| formula | symmetry | system | functional | remark | net spin magnetization summed over all H sites [electrons] | net spin magnetization summed over all O sites [electrons] | net spin magnetization summed over all Ta sites [electrons] | net spin magnetization summed over all Zr sites [electrons] |
|---|---|---|---|---|---|---|---|---|
| monoclinic zirconium dioxide | P2₁/c | H interstitial complexed with Ta replacing Zr, spin-1/2 center with charge +1 and roughly C1 symmetry | PBEsol on HSE06 geometries | this charge is never the stable one | 0.02 | 0.28 | 0.51 | 0.20 |